Computed values

* barium zirconium oxide (BaZrO3) in R-3c, Zr_Ba: r2SCAN with HSE06 band edges (remark: further charges may be stable) unpaired electrons (charge +2) 0.00, unpaired electrons (charge +1) 1
* Ca5MgTe6 in C2/m, V_Ca, 2a site at (0, 0, 0): r2SCAN+rVV10 with HSE06 band edges unpaired electrons (charge -1) 1, unpaired electrons (charge -2) 0.00
* beta-hafnium molybdate, Hf_i: r2SCAN with HSE06 band edges unpaired electrons (charge -2) 4
* orthorhombic perovskite praseodymium indate, V_O, Wyckoff 8d, x = 0.2, y = 0.56, z = 0.69: r2SCAN with HSE06 band edges (remark: further charges may be stable) unpaired electrons (charge +2) 0.00, unpaired electrons (charge +1) 1, unpaired electrons (charge 0) 0.00
* delta-germanium disulphide in I41/acd, Sb_Ge: r2SCAN+rVV10 with HSE06 band edges unpaired electrons (charge +1) 0.00, unpaired electrons (charge 0) 1, unpaired electrons (charge -1) 0.00
* xenotime-type scandium orthoarsenate, Mg_Sc: r2SCAN with HSE06 band edges unpaired electrons (charge +2) 1, unpaired electrons (charge +1) 0.00, unpaired electrons (charge 0) 1, unpaired electrons (charge -1) 0.00
* HgCd3Te4 in P-4m2, Cd vacancy, site 2f at 0.5 0.5 0.25: r2SCAN+rVV10 with HSE06 band edges unpaired electrons (charge +2) 0.00, unpaired electrons (charge 0) 0.00, unpaired electrons (charge -1) 1, unpaired electrons (charge -2) 0.00
* Th2S5 in Pbcn, As_S, Wyckoff 8d, x = 0.1, y = 0.4, z = 0.15: r2SCAN with HSE06 band edges (remark: further charges may be stable) unpaired electrons (charge +3) 0.00, unpaired electrons (charge 0) 1, unpaired electrons (charge -1) 0.00
* Ba2MgBiSb in Cmc21, V_Ba, 4a site at (0, 0.03, 0): r2SCAN+rVV10 with HSE06 band edges unpaired electrons (charge -1) 1, unpaired electrons (charge -2) 0.00
* orthorhombic lanthanum indium oxide in Pnma, In_La: r2SCAN with HSE06 band edges unpaired electrons (charge +2) 0.00, unpaired electrons (charge +1) 1, unpaired electrons (charge 0) 0.00, unpaired electrons (charge -2) 0.00
* MgGeO3 in Pbca, Mg on Ge's site, site 8c at 0.19 0.03 0.84: r2SCAN with HSE06 band edges unpaired electrons (charge +2) 0.00, unpaired electrons (charge +1) 1, unpaired electrons (charge 0) 0.00, unpaired electrons (charge -1) 1, unpaired electrons (charge -2) 0.00
* Au3NbTe4 in P-43m, F_Te: r2SCAN+rVV10 with HSE06 band edges unpaired electrons (charge +1) 0.00, unpaired electrons (charge 0) 1, unpaired electrons (charge -1) 0.00
* platinum disulphide (PtS2) in R-3m, Pt_i: r2SCAN+rVV10 with HSE06 band edges unpaired electrons (charge +1) 1, unpaired electrons (charge 0) 0.00, unpaired electrons (charge -1) 1, unpaired electrons (charge -2) 0.00
* Rb2SbB3O8 in P21/c, Be_B, atomic position 4e: 0.1, 0.17, 0.71: r2SCAN with HSE06 band edges unpaired electrons (charge +1) 0.00, unpaired electrons (charge 0) 1, unpaired electrons (charge -1) 0.00
* La3CuSiS7 in P63, V_Cu: r2SCAN with HSE06 band edges (remark: further charges may be stable) unpaired electrons (charge +1) 0.00, unpaired electrons (charge 0) 1, unpaired electrons (charge -1) 0.00
* wurtzite AlN in P63mc, interstitial Ti: r2SCAN with HSE06 band edges unpaired electrons (charge +4) 0.00, unpaired electrons (charge +3) 1, unpaired electrons (charge +2) 2, unpaired electrons (charge +1) 3, unpaired electrons (charge 0) 2